Simulation summary

Formula  Theory  Remark  Heat of reaction at 298 K (ΔH) [eV]
overall reaction Mo(CO)6 (g) + 2O3 (g) → Mo (s) + 6CO2 (g)  ωB97M-V with measured sublimation enthalpies  this method missed its lab check  -18.95